Relaxed structures from a DFT study of Co on Si's site at the 90° Shockley partial in Si (Fd-3m)

They can include metastable forms and reference structures, such as a clean host or a free molecule. Learned potentials proposed many of the starting structures, and made any amorphous part.

The defect in the dipole's cell (CoSi575, charge -1), relaxed in r2SCAN:
576
Lattice="18.8602 -18.9094 0.0129 21.0645 18.9094 -0.0214 0 0 15.3992" pbc="T T T"
Si 19.639 -16.148 0.014
Si 21.827 -15.344 0.017
Si 15.067 -13.001 0.012
Si 21.74 -12.985 0.013
Si 17.289 -12.204 0.015
Si 23.924 -12.152 0.012
Si 10.545 -9.874 0.016
Si 17.262 -9.838 0.012
Si 23.904 -9.807 0.01
Si 19.488 -9.051 0.012
Si 19.522 -6.692 0.014
Si 26.135 -6.675 0.001
Si 8.258 -5.886 0.009
Si 15.07 -5.897 0.007
Si 21.748 -5.899 0.012
Si 28.332 -5.868 -0.001
Si 15.17 -3.53 0.008
Si 21.856 -3.545 0.016
Si 3.676 -2.759 0.017
Si 17.445 -2.757 0.01
Si 24.084 -2.748 0.006
Si 17.745 -0.407 0.019
Si 24.409 -0.408 0.003
Si 1.077 0.396 0.021
Si 19.987 0.393 0.003
Si 20.266 2.743 0.013
Si 34.003 2.701 0.005
Si 7.339 2.793 0.001
Si 13.745 2.896 0.019
Si 29.303 3.405 0.041
Si 22.519 3.532 0.013
Si 36.214 3.543 -0.001
Si 15.956 3.604 0.011
Si 29.352 5.807 0.021
Si 16.016 5.939 0.011
Si 22.622 5.891 0.01
Si 31.599 6.631 -0.003
Si 18.228 6.708 0.006
Si 24.869 6.661 0.011
Si 24.895 9.031 0.005
Si 18.248 9.055 0.004
Si 13.847 9.828 0.021
Si 20.456 9.845 -0.001
Si 27.128 9.822 0.014
Si 13.819 12.161 0.046
Si 20.42 12.202 -0.008
Si 27.102 12.199 0
Si 22.63 12.99 -0.008
Si 22.533 15.35 -0.013
Si 3.344 -0.399 0.076
Si 7.627 0.429 0.071
Si 30.592 -2.858 0.152
Si 13.35 0.614 0.266
Si 31.092 -0.613 0.647
Si 11.136 0.618 1.258
Si 33.311 -0.596 1.644
Si 11.72 -3.424 1.808
Si 10.578 2.87 1.761
Si 16.318 -16.148 1.933
Si 18.52 -15.346 1.939
Si 18.421 -12.989 1.936
Si 25.024 -12.953 1.922
Si 13.892 -12.259 1.935
Si 20.629 -12.196 1.936
Si 13.892 -9.865 1.929
Si 20.599 -9.84 1.934
Si 27.187 -9.808 1.905
Si 16.132 -9.063 1.939
Si 29.4 -9.069 1.915
Si 9.429 -9.046 1.942
Si 22.807 -9.037 1.936
Si 16.168 -6.687 1.943
Si 22.837 -6.687 1.936
Si 29.391 -6.743 1.911
Si 9.434 -6.64 1.93
Si 18.415 -5.907 1.941
Si 25.051 -5.899 1.929
Si 11.686 -5.825 1.87
Si 4.832 -3.537 1.946
Si 18.521 -3.543 1.947
Si 25.14 -3.548 1.932
Si 33.742 -2.884 1.916
Si 20.771 -2.752 1.939
Si 14.058 -2.7 1.912
Si 21.028 -0.399 1.941
Si 27.545 -0.401 1.879
Si 23.285 0.39 1.907
Si 37.689 0.398 1.889
Si 23.617 2.734 1.937
Si 4.075 2.763 1.931
Si 16.97 2.754 1.941
Si 32.72 3.377 1.924
Si 19.198 3.542 1.94
Si 25.917 3.464 1.92
Si 6.225 3.612 1.904
Si 12.713 3.732 1.924
Si 25.989 5.845 1.927
Si 32.716 5.793 1.917
Si 19.299 5.898 1.933
Si 12.734 6.04 1.93
Si 14.951 6.738 1.936
Si 21.525 6.691 1.932
Si 8.342 6.777 1.861
Si 28.265 9.02 1.937
Si 14.953 9.066 1.941
Si 21.556 9.051 1.927
Si 17.153 9.847 1.927
Si 23.782 9.837 1.926
Si 17.113 12.191 1.919
Si 23.755 12.204 1.921
Si 19.306 12.987 1.917
Si 25.978 13.005 1.924
Si 19.205 15.338 1.903
Si 21.392 16.14 1.908
Si 21.067 18.499 1.911
Si 31.593 -6.009 2.012
Si 27.353 -2.763 1.954
Si 7.055 -2.706 1.955
Si 14.531 -0.371 2.013
Si 4.475 0.415 1.997
Si 16.751 0.399 1.967
Si 30.369 2.633 2.022
Si 28.247 6.619 1.959
Si 31.575 -3.686 2.077
Si 6.789 -0.339 2.106
Si 29.759 0.333 2.304
Si 11.236 -0.34 3.467
Si 34.255 0.337 3.651
Si 9.467 3.688 3.695
Si 26.089 -9.065 3.84
Si 12.775 -9.033 3.846
Si 12.792 -6.633 3.826
Si 28.307 -6.034 3.847
Si 10.659 -2.648 3.756
Si 36.564 -0.417 3.769
Si 1.092 0.402 3.834
Si 26.503 0.366 3.804
Si 33.983 2.702 3.818
Si 13.687 2.786 3.832
Si 36.206 3.53 3.829
Si 9.449 6.013 3.764
Si 24.878 6.672 3.849
Si 11.64 6.783 3.848
Si 18.238 9.035 3.849
Si 24.91 9.05 3.847
Si 11.634 9.106 3.849
Si 20.412 12.19 3.843
Si 27.145 12.248 3.845
Si 22.62 12.978 3.845
Si 22.517 15.337 3.835
Si 18.107 16.145 3.828
Si 19.644 -16.147 3.864
Si 21.83 -15.342 3.868
Si 15.063 -13.013 3.855
Si 21.733 -12.991 3.861
Si 17.286 -12.214 3.859
Si 23.925 -12.191 3.858
Si 10.546 -9.875 3.862
Si 17.263 -9.849 3.859
Si 23.891 -9.848 3.857
Si 19.488 -9.059 3.86
Si 19.523 -6.699 3.861
Si 26.093 -6.738 3.851
Si 15.054 -5.87 3.866
Si 21.747 -5.903 3.861
Si 8.321 -5.805 3.863
Si 28.324 -3.728 3.85
Si 34.815 -3.607 3.864
Si 15.129 -3.492 3.874
Si 21.851 -3.548 3.861
Si 8.309 -3.389 3.854
Si 3.652 -2.768 3.86
Si 24.076 -2.758 3.858
Si 17.423 -2.744 3.874
Si 3.327 -0.407 3.863
Si 17.716 -0.393 3.935
Si 24.285 -0.404 3.854
Si 13.435 0.427 3.908
Si 19.982 0.396 3.895
Si 20.272 2.747 3.866
Si 26.978 2.692 3.894
Si 7.293 2.895 3.856
Si 22.524 3.539 3.86
Si 15.906 3.551 3.863
Si 29.353 5.814 3.914
Si 15.995 5.903 3.86
Si 22.628 5.901 3.857
Si 31.605 6.63 3.852
Si 18.212 6.684 3.857
Si 13.857 9.815 3.873
Si 20.447 9.833 3.853
Si 27.149 9.855 3.854
Si 13.841 12.137 3.899
Si 16.017 12.958 3.853
Si 30.461 -2.873 4.008
Si 29.317 3.415 3.974
Si 7.701 0.604 4.122
Si 29.894 -0.623 4.504
Si 9.905 0.61 5.125
Si 27.693 -0.618 5.535
Si 10.444 2.855 5.629
Si 11.711 -3.434 5.742
Si 33.422 -0.429 5.683
Si 37.696 0.394 5.692
Si 8.355 6.752 5.715
Si 21.1 18.508 5.735
Si 16.298 -16.156 5.779
Si 18.505 -15.357 5.788
Si 18.412 -12.998 5.788
Si 25.022 -12.942 5.797
Si 13.939 -12.208 5.781
Si 20.621 -12.207 5.788
Si 20.588 -9.851 5.788
Si 13.915 -9.832 5.77
Si 27.194 -9.824 5.761
Si 22.796 -9.057 5.782
Si 29.4 -9.061 5.79
Si 9.429 -9.05 5.788
Si 16.151 -9.047 5.782
Si 16.183 -6.68 5.781
Si 22.819 -6.711 5.786
Si 29.397 -6.741 5.795
Si 9.433 -6.648 5.785
Si 31.603 -6.005 5.831
Si 18.427 -5.904 5.785
Si 25.03 -5.941 5.779
Si 11.681 -5.832 5.764
Si 4.814 -3.554 5.778
Si 25.091 -3.606 5.786
Si 18.536 -3.545 5.788
Si 27.302 -2.9 5.763
Si 20.787 -2.751 5.791
Si 33.704 -2.793 5.767
Si 7.024 -2.709 5.77
Si 14.02 -2.694 5.824
Si 21.063 -0.401 5.808
Si 4.31 0.406 5.818
Si 23.3 0.4 5.801
Si 16.959 2.749 5.793
Si 23.602 2.749 5.795
Si 4.076 2.772 5.781
Si 19.196 3.535 5.791
Si 25.876 3.523 5.799
Si 32.856 3.504 5.779
Si 6.233 3.631 5.8
Si 12.657 3.591 5.756
Si 12.699 5.938 5.762
Si 19.299 5.895 5.785
Si 25.972 5.887 5.789
Si 32.783 5.878 5.771
Si 14.917 6.692 5.784
Si 21.528 6.682 5.786
Si 28.228 6.662 5.808
Si 14.937 9.03 5.794
Si 21.556 9.043 5.778
Si 28.257 9.046 5.786
Si 17.144 9.815 5.774
Si 23.784 9.82 5.779
Si 17.119 12.157 5.764
Si 23.75 12.189 5.769
Si 19.305 12.985 5.766
Si 25.97 12.99 5.769
Si 19.216 15.343 5.756
Si 21.403 16.144 5.76
Si 31.58 -3.683 5.875
Si 6.521 -0.374 5.881
Si 16.597 0.406 5.864
Si 30.634 2.676 5.878
Si 14.271 -0.332 5.956
Si 31.238 0.365 6.125
Si 9.811 -0.371 7.311
Si 10.406 -2.681 7.597
Si 36.724 -0.411 7.649
Si 26.778 0.32 7.552
Si 34.517 0.37 7.579
Si 9.463 3.679 7.589
Si 9.439 6.003 7.643
Si 19.637 -16.15 7.715
Si 21.825 -15.348 7.718
Si 15.072 -12.997 7.711
Si 21.737 -12.99 7.714
Si 17.293 -12.201 7.715
Si 23.922 -12.159 7.713
Si 10.55 -9.866 7.715
Si 17.264 -9.835 7.713
Si 23.9 -9.817 7.711
Si 12.786 -9.052 7.697
Si 19.49 -9.05 7.713
Si 26.107 -9.033 7.687
Si 12.816 -6.666 7.676
Si 19.524 -6.689 7.716
Si 26.129 -6.694 7.704
Si 8.257 -5.885 7.709
Si 15.073 -5.894 7.709
Si 21.752 -5.898 7.714
Si 28.343 -5.93 7.717
Si 28.387 -3.589 7.721
Si 34.811 -3.634 7.667
Si 8.183 -3.511 7.698
Si 15.174 -3.527 7.71
Si 21.862 -3.539 7.719
Si 3.676 -2.759 7.718
Si 17.451 -2.755 7.715
Si 24.099 -2.753 7.715
Si 17.759 -0.406 7.732
Si 24.462 -0.41 7.66
Si 1.073 0.395 7.726
Si 20.009 0.392 7.73
Si 20.272 2.743 7.721
Si 27.028 2.679 7.679
Si 34.016 2.705 7.705
Si 7.338 2.793 7.701
Si 13.743 2.899 7.719
Si 29.334 3.431 7.739
Si 22.525 3.531 7.729
Si 36.223 3.547 7.698
Si 15.954 3.605 7.713
Si 29.362 5.826 7.716
Si 16.015 5.94 7.712
Si 22.624 5.89 7.717
Si 31.609 6.642 7.696
Si 11.643 6.748 7.685
Si 18.227 6.709 7.708
Si 24.873 6.652 7.729
Si 24.897 9.026 7.714
Si 11.639 9.072 7.693
Si 18.247 9.056 7.705
Si 13.85 9.819 7.718
Si 20.456 9.846 7.701
Si 27.128 9.822 7.715
Si 13.828 12.148 7.743
Si 20.42 12.202 7.694
Si 27.101 12.2 7.7
Si 16.02 12.94 7.68
Si 22.63 12.99 7.694
Si 22.534 15.35 7.689
Si 18.106 16.133 7.677
Si 30.603 -2.864 7.831
Si 3.341 -0.399 7.779
Si 7.625 0.429 7.77
Si 13.347 0.616 7.967
Si 31.151 -0.617 8.294
Si 11.133 0.618 8.957
Si 33.335 -0.611 9.331
Si 11.719 -3.424 9.507
Si 10.577 2.87 9.461
Si 16.318 -16.148 9.638
Si 18.52 -15.346 9.641
Si 18.422 -12.988 9.638
Si 25.023 -12.954 9.624
Si 13.898 -12.253 9.635
Si 20.629 -12.195 9.637
Si 13.896 -9.861 9.629
Si 20.601 -9.838 9.635
Si 27.185 -9.81 9.611
Si 16.136 -9.06 9.64
Si 29.4 -9.076 9.63
Si 9.43 -9.045 9.642
Si 22.809 -9.035 9.637
Si 29.391 -6.753 9.642
Si 16.173 -6.683 9.644
Si 22.843 -6.684 9.637
Si 9.434 -6.64 9.629
Si 18.422 -5.903 9.644
Si 25.057 -5.895 9.63
Si 11.686 -5.824 9.57
Si 4.831 -3.537 9.647
Si 18.532 -3.539 9.65
Si 25.161 -3.542 9.643
Si 33.751 -2.899 9.608
Si 27.384 -2.771 9.648
Si 14.058 -2.699 9.611
Si 20.789 -2.749 9.647
Si 27.622 -0.409 9.597
Si 23.402 0.371 9.633
Si 37.692 0.399 9.612
Si 23.645 2.722 9.642
Si 4.073 2.762 9.633
Si 16.97 2.755 9.643
Si 32.732 3.388 9.621
Si 19.198 3.543 9.643
Si 6.225 3.611 9.605
Si 12.71 3.734 9.624
Si 26.004 5.821 9.646
Si 32.723 5.801 9.617
Si 19.299 5.899 9.634
Si 12.733 6.042 9.632
Si 14.949 6.739 9.637
Si 21.526 6.69 9.637
Si 8.341 6.775 9.564
Si 28.266 9.02 9.637
Si 14.952 9.067 9.644
Si 21.556 9.051 9.629
Si 17.152 9.847 9.628
Si 23.783 9.837 9.63
Si 17.114 12.191 9.622
Si 23.755 12.204 9.623
Si 19.306 12.988 9.619
Si 25.977 13.005 9.626
Si 19.205 15.339 9.608
Si 21.392 16.141 9.612
Si 21.068 18.5 9.623
Si 31.596 -6.025 9.701
Si 7.055 -2.707 9.656
Si 14.53 -0.37 9.713
Si 21.102 -0.402 9.65
Si 4.474 0.414 9.698
Si 16.75 0.401 9.67
Si 30.389 2.65 9.717
Si 25.948 3.426 9.663
Si 28.254 6.619 9.662
Si 31.587 -3.708 9.754
Si 6.788 -0.339 9.806
Si 29.843 0.341 9.932
Si 11.233 -0.341 11.165
Si 34.207 0.324 11.369
Si 9.466 3.687 11.396
Si 26.089 -9.054 11.543
Si 12.776 -9.031 11.546
Si 12.794 -6.631 11.525
Si 10.658 -2.648 11.455
Si 36.535 -0.419 11.481
Si 1.095 0.403 11.542
Si 33.973 2.696 11.523
Si 13.685 2.785 11.53
Si 36.199 3.526 11.532
Si 9.448 6.013 11.466
Si 24.914 9.043 11.548
Si 20.411 12.191 11.545
Si 27.145 12.246 11.546
Si 22.619 12.98 11.545
Si 22.515 15.338 11.537
Si 18.099 16.146 11.531
Si 19.644 -16.146 11.566
Si 21.83 -15.34 11.569
Si 15.061 -13.015 11.556
Si 21.734 -12.988 11.562
Si 17.285 -12.214 11.56
Si 23.926 -12.187 11.559
Si 10.549 -9.873 11.562
Si 17.265 -9.848 11.56
Si 23.893 -9.842 11.559
Si 19.491 -9.057 11.56
Si 19.531 -6.697 11.562
Si 26.094 -6.724 11.559
Si 28.292 -5.99 11.56
Si 15.056 -5.869 11.566
Si 21.756 -5.897 11.563
Si 8.321 -5.807 11.563
Si 28.314 -3.671 11.594
Si 34.808 -3.61 11.567
Si 15.13 -3.491 11.572
Si 21.872 -3.546 11.566
Si 8.309 -3.39 11.554
Si 3.651 -2.768 11.562
Si 24.102 -2.753 11.576
Si 17.425 -2.743 11.572
Si 3.328 -0.407 11.568
Si 17.73 -0.394 11.628
Si 24.438 -0.419 11.596
Si 13.431 0.427 11.604
Si 20.005 0.392 11.584
Si 27.041 2.607 11.636
Si 20.281 2.743 11.563
Si 7.293 2.895 11.557
Si 22.536 3.527 11.56
Si 15.903 3.553 11.562
Si 29.363 5.814 11.613
Si 15.993 5.905 11.561
Si 22.634 5.892 11.555
Si 31.609 6.633 11.551
Si 18.209 6.687 11.557
Si 24.884 6.662 11.554
Si 11.64 6.781 11.553
Si 18.236 9.037 11.55
Si 11.633 9.102 11.559
Si 13.854 9.819 11.576
Si 20.446 9.835 11.553
Si 27.15 9.852 11.555
Si 13.835 12.142 11.603
Si 16.014 12.957 11.555
Si 30.483 -2.887 11.664
Si 26.759 0.193 11.7
Si 29.333 3.42 11.677
Si 7.702 0.604 11.823
Si 29.788 -0.678 12.074
Si 9.906 0.609 12.825
Si 10.444 2.854 13.329
Si 11.71 -3.435 13.44
Si 27.371 -2.556 13.444
Co 27.977 -0.434 13.402
Si 33.306 -0.448 13.384
Si 37.68 0.392 13.394
Si 8.355 6.755 13.415
Si 21.09 18.508 13.437
Si 16.295 -16.155 13.481
Si 18.504 -15.354 13.488
Si 18.415 -12.993 13.488
Si 25.022 -12.94 13.496
Si 13.932 -12.214 13.481
Si 20.626 -12.196 13.488
Si 13.912 -9.836 13.47
Si 20.601 -9.836 13.488
Si 27.192 -9.82 13.461
Si 9.427 -9.053 13.488
Si 16.148 -9.05 13.482
Si 22.811 -9.029 13.483
Si 29.394 -9.049 13.492
Si 9.433 -6.65 13.485
Si 16.182 -6.681 13.48
Si 22.852 -6.673 13.488
Si 29.383 -6.724 13.494
Si 31.59 -5.994 13.533
Si 18.427 -5.905 13.484
Si 25.068 -5.868 13.483
Si 11.68 -5.833 13.464
Si 4.816 -3.554 13.477
Si 18.538 -3.546 13.484
Si 25.199 -3.509 13.499
Si 20.788 -2.752 13.486
Si 33.683 -2.797 13.468
Si 7.025 -2.71 13.469
Si 14.019 -2.695 13.521
Si 21.08 -0.403 13.497
Si 4.315 0.408 13.518
Si 23.325 0.381 13.489
Si 16.958 2.748 13.489
Si 23.614 2.732 13.491
Si 4.078 2.774 13.481
Si 19.195 3.535 13.483
Si 25.895 3.489 13.498
Si 32.84 3.493 13.482
Si 6.234 3.633 13.5
Si 12.658 3.588 13.456
Si 12.701 5.934 13.463
Si 19.298 5.894 13.48
Si 25.98 5.861 13.486
Si 32.775 5.869 13.472
Si 14.915 6.696 13.486
Si 21.528 6.681 13.479
Si 28.229 6.652 13.508
Si 14.935 9.036 13.497
Si 21.556 9.042 13.474
Si 28.257 9.039 13.487
Si 17.143 9.817 13.475
Si 23.783 9.823 13.473
Si 17.116 12.159 13.467
Si 23.75 12.191 13.466
Si 19.302 12.986 13.467
Si 25.97 12.989 13.468
Si 19.209 15.344 13.457
Si 21.398 16.145 13.461
Si 31.556 -3.673 13.573
Si 6.524 -0.374 13.581
Si 14.268 -0.333 13.649
Si 16.594 0.405 13.551
Si 30.614 2.663 13.583
Si 31.058 0.322 13.833
Si 9.813 -0.372 15.011
Si 26.717 0.204 15.173
Si 10.407 -2.681 15.297
Si 36.683 -0.414 15.338
Si 34.458 0.362 15.257
Si 9.464 3.679 15.288
Si 9.441 6.003 15.341
Si 12.781 -9.057 15.396
Si 26.11 -9.019 15.385
Si 12.813 -6.67 15.375
Si 34.795 -3.629 15.371
Si 8.184 -3.511 15.397
Si 28.36 -3.498 15.387
Si 27.005 2.603 15.379
Si 11.644 6.748 15.382
Si 11.639 9.071 15.386
Si 16.013 12.944 15.38
Si 18.093 16.134 15.377
